Computed values

When triclinic WFeHg2O6 in P-1, triclinic is calculated with r2SCAN+U, the calculated energy gap is 2.0 eV.

We ran GW (G0W0 from r2SCAN) on tetragonal BeY2Ca2N4 in P4/nmm, tetragonal (start: r²SCAN) and found that its calculated energy gap is 1.5 eV.